With r²SCAN, we obtain for a complex of a substitutional O impurity at the P site and a substitutional Zn impurity at the Ga site (O_P–Zn_Ga) in GaP (net spin moment: 1 μB for charge -1, 0 μB for charge -2) (remark: one charge is never the lowest (negative U); the pair isn't bound at some charges; one vibration describes it poorly; such barriers missed their lab check, and real ones can be far lower) a classical barrier for electron capture at charge state -1 (configuration-coordinate diagram) of 0.09 eV.